m-ZrO2, La_Zr center, charge +2, spin 3/2, about C1 symmetry, nucleus: Zr with 7 O at 2.01 to 2.35 Å, 7.51 Å from the atom with the most spin by DD-PBE0 on HSE06 geometries (remark: a lower, rearranged state exists; the isotropic part is numerically unsure by about 3 MHz; the isotropic part lacks core polarization) => isotropic ⁹¹Zr hyperfine coupling a 4.54 MHz